Simulation summary

CaY2Au3 (P4/mmm) by PET-MAD-S 1.6 (machine-learned potential) => formation energy -0.89 eV/atom
InGa3P2As2 (Pm) by vdW-DF3-opt2 (remark: doubtful: it includes the strain energy of another functional's geometry) => formation energy -0.29 eV/atom
ordered In0.5Ga0.5As0.25P0.5Sb0.25 (P2) by r²SCAN => formation energy -0.32 eV/atom
Cu2SiCl6 (R3) by rVV10 => formation energy -0.87 eV/atom
PbSrTe2 (R-3m) by r²SCAN => formation energy -1.25 eV/atom
CsGaH4 (F-43m) by vdW-DF-cx => formation energy -0.30 eV/atom
Ta2NbW5 (P-4m2) by revTPSS => formation energy -0.09 eV/atom
In6N5P (P31m) by PET-MAD-S 1.6+D3(BJ) (machine-learned potential) => formation energy -0.14 eV/atom
GaPtBa (P63/mmc) by vdW-DF2 => formation energy -0.94 eV/atom
Ge2Si (P-62m) by optB86b-vdW (remark: doubtful: it includes the strain energy of another functional's geometry) => formation energy 0.40 eV/atom
Cu3InY2O6 (C2/m) by r²SCAN => formation energy -2.15 eV/atom
ordered Sc0.6In0.4N (Immm) by PET-OMAD-S (machine-learned potential) => formation energy -1.16 eV/atom
nickel stannate (R-3) by r2SCAN+rVV10 => formation energy -1.59 eV/atom
ZnCaSSe (P-4m2) by PBEsol => formation energy -1.19 eV/atom
ZnMg3Hg2S6 (Cm) by HSE06 => formation energy -1.02 eV/atom
InNiRhZr (F-43m) by r²SCAN => formation energy -0.60 eV/atom
TiRuSi2 (Pmn21) by rSCAN (remark: doubtful: it includes the strain energy of another functional's geometry) => formation energy -0.60 eV/atom
Sc4Lu (I4/mmm) by HSE06 => formation energy 0.08 eV/atom
CuHfGe (P-6m2) by HSE06 => formation energy -0.46 eV/atom
Bi3Au4AgBa2 (P-4m2) by HSE06 => formation energy -0.52 eV/atom
MgZn3Se2Te2 (Amm2) by LDA => formation energy -0.62 eV/atom
In6P2AsSb3 (P3m1) by r²SCAN => formation energy -0.26 eV/atom
ordered HgGeP1.5As0.5 (C2) by LDA => formation energy 0.01 eV/atom
ordered Ba0.5Sr0.5Si2 (Immm) by r²SCAN => formation energy -0.37 eV/atom
Ca6Mg2N (Fm-3m) by LDA => formation energy -0.39 eV/atom
ordered CaHg0.5Zn0.5S2 (R3m) by LDA => formation energy -1.21 eV/atom
W3NbS8 (R-3m) by r2SCAN+D3(BJ) => formation energy -0.83 eV/atom
CaIrCuSi2 (I-4m2) by PBEsol => formation energy -0.64 eV/atom
GaPt2Mn (Fm-3m) by r²SCAN => formation energy -0.64 eV/atom
Mg2Ba3As4 (C2/m) by LDA => formation energy -1.12 eV/atom
Rh2BaGeAs (I4mm) by r²SCAN => formation energy -0.90 eV/atom
Ti2W2Ta (I4/mmm) by HSE06 (remark: doubtful: it includes the strain energy of another functional's geometry) => formation energy 0.05 eV/atom